DFT results

* monoclinic Cu9 O10 (No. 10): r2SCAN volume 12 Å³ per atom
* tetragonal Ce1 Pt2 Si2 (No. 129): PBEsol volume 17 Å³ per atom